Calculated properties

Calculations on W2Ti2S5Te3 (space group Cm) with r2SCAN+D3(BJ) yield a volume of 21.2 Å3/atom.
With r2SCAN+D3(BJ)-ATM, we obtain for ordered InTe0.5S0.5 (space group P3m1) a volume of 31.2 Å3/atom.
Calculations on CdHgBeZnS4 (space group Cm) with PET-OMat-S+D3(BJ) (machine-learned potential) yield a volume of 20.7 Å3/atom.
With PBE+D3(BJ), we obtain for Mg2H2O3 (space group P-3m1) a volume of 8.4 Å3/atom.
With optB88-vdW, we obtain for LuInTa2O8 (space group P2) a volume of 12.5 Å3/atom.
Calculations on ordered AlP0.5As0.5 (space group R-3m) with MACE-MPA-0 (machine-learned potential) yield a volume of 17.2 Å3/atom.
Calculations on YScIn2N4 (space group Pmm2) with PET-OMat-S (machine-learned potential) yield a volume of 13.1 Å3/atom.
Calculations on Na3VO4 (space group I-42m) with DFT (PBEsol) yield a volume of 14.8 Å3/atom.